Calculations on Sr-for-Hf substitution at the (010)-plane 180° ferroelectric domain wall in o-phase (Pca2_1) Hf0.5Zr0.5O2 (Pbca-like wall with tetragonal mode reversed and polar layers in registry, layered cation order along c, q = -2, defect at (0, 0, 0) in the nonpolar parent cell, one defect per 53 Å² of wall) with r²SCAN+rVV10 (remark: not checked against measurements; uncorrected for its images' field, which can attract the wall) yield a binding energy to the wall (positive if they attract) of 0.101 eV and a size of its energy difference between the two domains of 0.000 eV.
With r²SCAN+rVV10, we obtain for a vacancy of N at the 180° domain wall on (10-10) in wurtzite GaN (the zigzag inversion boundary IDB*, charge +1, one defect per 99 Å² of wall) (remark: not checked against measurements; uncorrected for its images' field, which can attract the wall) a binding energy to the wall (positive if they attract) of 0.265 eV and a size of its energy difference between the two domains of 0.000 eV.